Calculated properties

* surface-hydroxylated m-ZrO2(-111) (4.5 OH_br/nm²), Hf atom (bonded to 3 N and 2 C, and to 2 O of the surface) of intact adsorbed HfCp(NMe2)3, coverage 0.75 per nm²: r2SCAN on r2SCAN+rVV10 geometries (remark: partly dissociated, with a bond stretched by over 18%; at best metastable, as a reacted form is lower; a bond of the surface opens) ground-state Bader charge of Hf 2.46 e, Hf Bader charge (core-hole state, incl. hole charge) 2.42 e, number of electrons gained by the adsorbate on core-hole formation from Bader analysis, which overestimates the charge transfer 0.27
* TiN(001)/HfO2(010)/TiN(001) heterostructure with HfO2 in the monoclinic phase, Hf atom (bonded to 5 O at 2.05 to 2.18 Å; 2.1 Å from the defect's centre; 5.4 Å into the monoclinic HfO2(010) from the electrode's outer plane) at an O vacancy (4.4 Å into the monoclinic HfO2(010) from the electrode's outer plane) in a stack: r2SCAN (remark: one small model of the interface; the stack has a lower, rebuilt form) ground-state Bader charge of Hf 2.15 e
* OH-terminated β-Ga2O3(010) with 5.8 terminal and 5.8 bridging hydroxyls per nm², Hf atom (in C8H26HfN4; bonded to 4 N, and to 2 O of the surface) of reacted Hf(NMe2)4 (turned into C8H26HfN4 (with H2 from the slab, on O)), coverage 0.73 per nm²: r2SCAN on r2SCAN+rVV10 geometries (remark: other products may be lower) ground-state Bader charge of Hf 2.53 e, Hf Bader charge (core-hole state, incl. hole charge) 2.55 e, number of electrons gained by the adsorbate on core-hole formation from Bader analysis, which overestimates the charge transfer 0.26
* a-HfO2 with F coverage of 6.7 nm⁻², surface Hf atom (bonded to 4 O and F, and to 2 F of the adsorbate; 3.3 Å below the adsorbate-free surface's top heavy atom) beside reacted NF3 (split into NO (with O from the slab, with no bond to the surface) and 3 × F (on Hf)), coverage 0.84 per nm²: r2SCAN on r2SCAN+rVV10 geometries (remark: one small patch, and a learned potential made the glass; the surface is metastable, as it has a lower form; other products may be lower) ground-state Bader charge of Hf 2.69 e, Hf Bader charge (core-hole state, incl. hole charge) 2.87 e
* aluminium nitride, v_Al–Hf_Al, charge -2, atom: Hf with 5 N at 1.93 to 2.49 Å, part of the defect: r2SCAN ground-state Bader charge of Hf 2.27 e
* Ru(0001), with a full layer of H in fcc hollows, Hf atom (in a molecule with no bond to the surface; bonded to 4 O) of intact adsorbed Hf(OMe)4, coverage 0.99 per nm²: r2SCAN on r2SCAN+rVV10 geometries (remark: the hole is probably overscreened in this small cell) Hf Bader charge (core-hole state, incl. hole charge) 2.66 e, number of electrons gained by the adsorbate on core-hole formation from Bader analysis, which overestimates the charge transfer 0.39
* Hf interstitial in a-HfO2, charge +4, mean over cells: r2SCAN (remark: a learned potential made the glass) Bader charge of Hf at the transition state of migration 2.62 e, net spin moment at the migration saddle point 0.0 μ_B, dNN(Hf) at the migration transition state 1.98 angstrom, glass strain energy at the top of the migration barrier 9.68 eV
* TiN(111)/o-Hf0.5Zr0.5O2/TiN(111) capacitor with 5.6 excess O atoms/nm², Hf atom (bonded to 7 O at 2.04 to 2.35 Å; bonded to the added O; 3.0 Å into the orthorhombic Hf0.5Zr0.5O2 from the electrode's outer plane that the polarization points towards) at interstitial O (1.2 Å outside the electrode's outer plane that the polarization points towards) in a stack: r2SCAN (remark: one small model of the interface; the oxide has a head-to-head domain wall; includes a wider rearrangement of the stack; atoms move off their sites) ground-state Bader charge of Hf 2.68 e
* hexagonal lanthanum sesquioxide in P-3m1, No. 164, H_i–Hf_La, charge +2, on the O site with 4 La at 2.37 to 2.45 Å, atom: Hf with 5 O at 2.01 to 2.12 Å and 1 H at 2.51 Å, part of the defect: r2SCAN ground-state Bader charge of Hf 2.50 e
* zircon-type hafnium(IV) silicate, v_Hf–F_O, charge -3, atom: Hf with 7 O at 1.96 to 2.33 Å and 1 F at 2.40 Å, 2.4 Å from the defect: r2SCAN ground-state Bader charge of Hf 2.72 e, Hf Bader charge variation ΔQ with respect to the perfect lattice -0.02 e
* Hf interstitial in a-Ni55W45, relaxed from the largest voids, mean over sites: r2SCAN (remark: a learned potential made the glass) Bader charge of Hf at the transition state of the easiest hop 1.46 e, Bader volume of Hf at the saddle point of the lowest-barrier hop 13.0 Å^3, Hf magmom at the transition state of the easiest hop 0 μ_B, Hf nearest-neighbor distance in the transition state of the easiest hop 2.47 angstrom
* TiO2(101) (anatase, clean surface), Hf atom (in C4H12HfN2; bonded to 2 N, and to 4 O of the surface) of the adsorbed product of the step Hf(NMe2)3* → Hf(NMe2)2* + NMe2* (earlier: Hf(NMe2)4 dissociates at its bond to NMe2), coverage 0.86 per nm²: r2SCAN on r2SCAN+rVV10 geometries (remark: the product may have lower forms) ground-state Bader charge of Hf 2.56 e, Hf Bader charge (core-hole state, incl. hole charge) 2.65 e, number of electrons gained by the adsorbate on core-hole formation from Bader analysis, which overestimates the charge transfer 0.45